Calculations on an O atom (bonded to 1 In, 1 Ga and 1 Zn; 3.48 Å from the defect) at interstitial H (charge -1; as a hydroxyl; nearest metals Ga at 2.4 Å, Zn at 2.5 Å, Zn at 2.5 Å, Zn at 2.9 Å and Ga at 3.1 Å) in low-density a-InGaZnO$_{4}$ (ρ = 5.53 g/cm³) with HSE06 on r²SCAN geometries (remark: such values missed their lab check; a learned potential made the glass; it may ionize in a larger cell; metals trap two of the electrons, and in HSE06 such forms are almost never as stable as charge +1; includes a lasting rearrangement of the glass) yield a C_Q(¹⁷O) of 5.23 MHz.